PET-MAD-S 1.6+D3(BJ) (machine-learned potential) run on calcium hafnium sulfide (CaHfS3) (space group R32, no. 155) finished: G_Hill = 32.16 GPa, Hill-averaged Young's modulus = 84.61 GPa, elastic constant C11 = 112.3 GPa, elastic constant C12 = 59.45 GPa, elastic constant C13 = 56.53 GPa, elastic constant C33 = 118.9 GPa
PET-MAD-S 1.6 (machine-learned potential) run on ordered In0.625Ga0.125Al0.25Sb (space group Imm2, no. 44) finished: G_Hill = 22.03 GPa, Hill-averaged Young's modulus = 56.79 GPa, maximum zone-centre vibrational frequency of the computational cell = 298.9 1/cm, formation energy referenced to the Amm2 phases of Ga3AlSb4 and In3AlSb4 = 5.092 meV/atom, Poisson's ratio νH in the Hill approximation = 0.289, empirical-model Hv = 3.327 GPa